Calculated properties

α-cristobalite SiO2(101) with 4.9 single silanols per nm², reaction OH* + AcOH → OAc* + H2O (surface group's replacement), 1.63 nm² cell; transition-state theory on rev-vdW-DF2//r2SCAN+rVV10 (remark: not checked against measurements); log10 of the gas-surface reaction rate per available site (s⁻¹) at a reactant partial pressure of 1 Torr and 100 °C -5.1; log10 of the gas-surface reaction rate per available site (s⁻¹) at a reactant partial pressure of 1 Torr and 200 °C -4.0; log10 of the gas-surface reaction rate per available site (s⁻¹) at a reactant partial pressure of 1 Torr and 300 °C -3.2; log10 of the gas-surface reaction rate per available site (s⁻¹) at a reactant partial pressure of 1 Torr and 400 °C -2.6; log10 surface reaction rate constant (s⁻¹, from the adsorbed state, 100 °C) -4.5; log10 surface reaction rate constant (s⁻¹, from the adsorbed state, 200 °C) -0.9
(110) surface of germanium with every outermost atom terminated by a single hydrogen atom, etch step (*Ge)(*GeH)2Ge• + CH2F2(g) → (*Ge)(*GeH)2GeF + CH2F(g) (the dangling bond taking F from CH2F2), 1.36 nm² slab model; transition-state theory on HSE06-D3(BJ)//r2SCAN+rVV10 (remark: this method missed its lab check on barriers; semilocal DFT tends to lower or remove radicals' barriers); log10 of the forward rate per vacant site (s⁻¹) from the gas at a reactant partial pressure of 1 Torr and 25 °C -18.1; log10 of the forward rate per vacant site (s⁻¹) from the gas at a reactant partial pressure of 1 Torr and 250 °C -9.0; log10 of the forward rate per vacant site (s⁻¹) from the gas at a reactant partial pressure of 1 Torr and 600 °C -3.9; log10 of the elementary-step rate constant in s⁻¹ from the adsorbed state at T = 25 °C -10.4; log10 of the elementary-step rate constant in s⁻¹ from the adsorbed state at T = 250 °C -0.5